ordered AlP0.25As0.75 (space group No. 8) was studied in SevenNet-l3i5 (machine-learned potential), where its θD from elastic constants equals 370.0 K.
Within WC, ordered InCl0.5Br0.5 (space group No. 123) is found to have a θD from elastic constants of 156.0 K.
germanium (space group No. 63) was studied in GGA-PBEsol, where its θD from elastic constants equals 313.3 K. As measured, Ge (Fd-3m) has a Debye temperature of 362 K (below 4 K).
Within DFT-LDA, GaAl5P3Sb3 (space group No. 8) (remark: doubtful) is found to have a θD from elastic constants of 343.0 K.
Within GGA-PBEsol, K2TaBiO6 (space group No. 38) is found to have a θD from elastic constants of 466.6 K.
Within GGA-PBE, W2TeO9 (space group No. 65) is found to have a θD from elastic constants of 579.1 K.
Within GGA-PBE, chalcopyrite-type zinc germanium phosphide is found to have a θD from elastic constants of 418.8 K. As measured, it has a Debye temperature of 420 K (chalcopyrite).
NiCuAl2 (space group No. 123) was studied in GGA-PBEsol, where its θD from elastic constants equals 492.8 K.
InGa3As3Sb (space group No. 38) was studied in GGA-PBEsol (remark: doubtful), where its θD from elastic constants equals 277.6 K.
Cs2TaNbO6 (space group No. 25) was studied in GGA-PBE, where its θD from elastic constants equals 287.2 K.
Within PET-MAD-S 1.6 (machine-learned potential), In4GaAlN6 (space group No. 8) is found to have a θD from elastic constants of 468.3 K.
In3P2As (space group No. 44) was studied in GGA-PBE (remark: doubtful), where its θD from elastic constants equals 263.5 K.